At the DFT-r2SCAN level, a Sn-on-Sc substitution (SnSc) in ScInN₂ [No. 26] (1 in every 8 substituted) shows a substitution energy of 4.59 eV. At the r²SCAN+rVV10 level, a Hg-on-Zn substitution (HgZn) in Mg₂LaZn₃ [No. 191] (1 in every 18 substituted) shows a substitution energy of -0.30 eV. According to MACE-MPA-0 (machine-learned potential), Gd substituting for Ti in Ti3Sn [Pm-3m] (1 in 24) has a substitution energy of 0.70 eV. At the DFT-HSE06 level, a Co-on-Pd substitution (CoPd) in Fe₃PtPdNi₃ [No. 99] (1 in every 4 substituted) (remark: doubtful: it includes the strain energy of another functional's geometry) shows a substitution energy of 0.31 eV. According to rVV10, Sb substituting for Se (site 3 of 4) in TiSnS2Se2 [P3m1] (1 in 16) (remark: doubtful) has a substitution energy of 0.95 eV. At the DFT-PBEsol level, a Be-on-Mg substitution (BeMg) in MgCdZn₂Se₄ [No. 25] (1 in every 4 substituted) shows a substitution energy of 1.02 eV. According to SCAN, Sn substituting for Si (site 4 of 9) in Ge5Si9C2 [Pm] (1 in 18) (remark: doubtful: it includes the strain energy of another functional's geometry) has a substitution energy of 1.07 eV. At the DFT-r2SCAN level, Cl substituting for Se (next to 2 Cd and 4 Mg) in Mg2Cd4S3Se3 [P2/m] (1 in 6) shows a substitution energy of -0.16 eV. According to LAK, Fe substituting for Si in Ta2Si [I4/mcm] (1 in 8) (remark: doubtful: it includes the strain energy of another functional's geometry) has a substitution energy of 1.64 eV. According to DFT (LDA), a Na-on-Ag substitution (NaAg) (site 1 of 3) in Ag₂SnSe₃ [No. 43] (1 in every 8 substituted) (remark: doubtful: it includes the strain energy of another functional's geometry) has a substitution energy of -1.58 eV. At the r²SCAN+SOC level, an Y-on-Ca substitution (YCa) in Ca₂Pd₃Zn [No. 166] (1 in every 8 substituted) shows a substitution energy of -0.22 eV. According to DFT-PBEsol, a Zn-on-Pt substitution (ZnPt) in La₂PtPd₅ [No. 55] (1 in every 4 substituted) has a substitution energy of 0.27 eV. According to r²SCAN+SOC, a Ti-on-Sc substitution (TiSc) (site 1 of 3) in MgSc₃Pt₂ [No. 26] (1 in every 12 substituted) has a substitution energy of 0.89 eV. According to DFT-PBEsol, a Sn-on-In substitution (SnIn) (site 3 of 3) in Sc₃In₃Ga₂N₈ [No. 6] (1 in every 6 substituted) has a substitution energy of 0.66 eV. According to PET-OMat-S+D3(BJ) (machine-learned potential), Si substituting for As in beta-As2Te3 [R-3m] (1 in 14) has a substitution energy of 0.05 eV. At the r²SCAN+SOC level, an As-on-Ag substitution (AsAg) in L12 Pt₃Ag (1 in every 8 substituted) shows a substitution energy of 0.00 eV.